DFT results

Task: estimate the optB88-vdW result for Pd substituting for Ni in NiSeS (P213) (1 in 8) (remark: doubtful: it includes the strain energy of another functional's geometry).
Answer: substitution energy 0.2 eV

Q: What does r2SCAN give for the (110) surface of Pt4Ni (I4/m) (12.9 Å film)?
A: The work function is 5.3 eV.

Task: estimate the PBEsol result for the (11-20) facet of rhombohedral Pt3Cu4Al (R3m, rhombohedral) (5.4 Å thick).
Answer: work function 4.8 eV

Task: estimate the PET-OMat-S (machine-learned potential) result for Co4Pd5Ni4 (I4/m).
Answer: volume 13 Å³ per atom

Task: estimate the r2SCAN result for the (010) facet of orthorhombic TiV2WN2 (Imm2, orthorhombic) (4.2 Å thick).
Answer: surface energy 2.0 J/m²

Task: estimate the r2SCAN result for a film, in (0001) orientation, of Ba (thickness ~14 Å, Eu replacing the outermost Ba atoms).
Answer: work function 2.6 eV

Task: estimate the WC result for a film, in (110) orientation, of La3CuO6 (thickness ≈ 10 Å, indices referred to the ordered cell).
Answer: theoretical band gap 0.8 eV

Q: What does r2SCAN give for trigonal InAl3As2Sb2 (P3m1, trigonal)?
A: The theoretical smallest direct gap is 0.194 eV.